When ErRu2GeC (space group Cmcm) is calculated with r2SCAN meta-GGA (remark: doubtful: it includes the strain energy of another functional's geometry), the ΔHf is -0.4 eV/atom.

When AlYSi2 (space group #164) is calculated with RPA@r2SCAN (remark: doubtful: it includes the strain energy of another functional's geometry), the ΔHf is -0.5 eV/atom.

We ran TM on Cr3B2 (space group #127) (remark: doubtful: it includes the strain energy of another functional's geometry) and found that its ΔHf is -0.5 eV/atom.

We ran mBEEF on Ru5CrSi4 (space group #123) (remark: not the ground state; doubtful: it includes the strain energy of another functional's geometry) and found that its ΔHf is -0.6 eV/atom.

We ran vdW-DF-cx on Ag3Au2 (space group #166) (remark: doubtful: it includes the strain energy of another functional's geometry) and found that its ΔHf is 0.0 eV/atom.

When PdPtCoFe (space group #47) is calculated with rMS-RPBEl (remark: doubtful: it includes the strain energy of another functional's geometry), the ΔHf is -0.2 eV/atom.

When BiCuCo (space group #216) is calculated with PET-OMat-S (machine-learned potential), the ΔHf is 0.6 eV/atom.

We ran SevenNet-l3i5 (machine-learned potential) on Pt3MnSe8 (space group #12) (remark: doubtful: it includes the strain energy of another functional's geometry) and found that its ΔHf is -0.4 eV/atom.

We ran r2SCAN meta-GGA on InNiY (space group #12) and found that its ΔHf is -0.5 eV/atom.

When BiAsS3 (space group #160) is calculated with RPA@r2SCAN, the ΔHf is -0.3 eV/atom.

When TaVN2 (space group P-3m1) is calculated with LAK (remark: doubtful: it includes the strain energy of another functional's geometry), the ΔHf is -1.0 eV/atom.

We ran WC on Mg6BeTe7 (space group #146) (remark: doubtful: it includes the strain energy of another functional's geometry) and found that its ΔHf is -0.7 eV/atom.

When SrAg2GeS2Se2 (space group P1) (P1 order with 50% unlike pairs) is calculated with r2SCAN meta-GGA, the ΔHf is -0.8 eV/atom.

We ran BLYP on CdAgCsTe2 (space group #119) and found that its ΔHf is -0.7 eV/atom.

When Ba3SiBr2 (space group #71) is calculated with PET-OMat-S (machine-learned potential), the ΔHf is -1.4 eV/atom.

When In2Os (space group #70) is calculated with DFT (PBEsol), the ΔHf is 0.3 eV/atom.

We ran DFT (PBEsol) on Sc4ZnAs4S (space group #160) and found that its ΔHf is -0.8 eV/atom.

We ran r2SCAN meta-GGA on Sr2VInAl2S8 (space group P-42m) and found that its ΔHf is -1.5 eV/atom.

Experiment gives NiNb (phase not stated) a formation enthalpy of -45.2 kJ/mol, or -0.234 eV/atom. We ran DFT (PBEsol) on NiNb (space group #51) and found that its ΔHf is -0.2 eV/atom.

When Ga3Ag2Sr (space group #191) is calculated with MS0, the ΔHf is -0.4 eV/atom.

When Ti2Si2CrC5 (space group P3m1) is calculated with WC (remark: doubtful: it includes the strain energy of another functional's geometry), the ΔHf is 0.0 eV/atom.

When ZnSn4Te5 (space group #79) is calculated with PET-OMAD-S (machine-learned potential), the ΔHf is -0.3 eV/atom.

We ran r2SCAN meta-GGA on Co4VGe6 (space group #121) and found that its ΔHf is -0.1 eV/atom.

When Sn2AuPd9 (space group #164) is calculated with r2SCAN meta-GGA (remark: doubtful: it includes the strain energy of another functional's geometry), the ΔHf is -0.3 eV/atom.